Calculated properties

Crystal  Symmetry  Case  Functional  Calculated energy band gap [eV]
L10 NiCo  -  (110) surface, 6.9 Å film  DFT (LDA)  0.00
rhombohedral La4Te3S  No. 166  (11-20) surface, 8.7 Å film  DFT-HSE06  0.00
tetragonal Co5V2Ta  No. 139  -  TM  0.00
cubic AlMn  No. 221  (110) surface, 14.4 Å film  HSE12s  0.00